According to PBEsol, ZrSiC2 [No. 156] has a Debye characteristic temperature from elastic data of 481.5 K. At the PW91 level, C15 MgCu2 shows a D(E) averaged from about 0.2 eV below to about 0.2 eV above E_F of 0.407 states/eV per atom.